Compound	Space group	System	Method	Result
Ti4VC4	I4/m	-	HSE06	calculated E_gap 0.00 eV
BaSbAs	No. 65	4.5 GPa	r2SCAN	V/N 29.6 Å³/atom
TiMoRu3Co3	P-4m2	-	r2SCAN+rVV10	density of states within about 0.2 eV of the Fermi energy 0.965 states/eV per atom
Cd3S2Se	No. 160	-	PBEsol	lowest optical phonon frequency at Γ (imaginary shown as negative) 33.35 cm-1